Calculated properties

rhombohedral Bi2Se3, O(i) defect | r2SCAN+rVV10 | O–Se nearest-neighbour bond length for charge 0 2.13 Å | O–Bi nearest-neighbour bond length for charge -2 2.22 Å